When bis(ethylcyclopentadienyl)ruthenium adsorbed on a full inhibitor layer of (dimethylamino)trimethylsilane (bound by SiMe3(NMe2) + H* → SiC3H9* + C2H7N; 2.8 per nm²) on hydroxylated wurtzite ZnO(0001), with 5.6 bridging OH per nm² (1.44 nm² cell) is calculated with r2SCAN+rVV10 (remark: not checked against measurements; the polar slab has an unscreened field), the molecular adsorption energy (negative if bound) is -0.51 eV.

We ran optB88-vdW//r2SCAN+rVV10 on HfCl4 adsorbed on a full inhibitor layer of aniline (bound by aniline → C6H6N* + ½ H2; 3.9 per nm²) on bare cubic TaN(100), distorted (1.54 nm² cell) (remark: not checked against measurements; its electronic state is in doubt; the ideal slab's distortion is peculiar to this cell) and found that its molecular adsorption energy (negative if bound) is -0.57 eV.